compound, symmetry, system, functional, density of states within about 0.4 eV of the Fermi level [states/eV per atom]
AlB₂P₃, P3m1, at p = 10 GPa, LDA, 0.178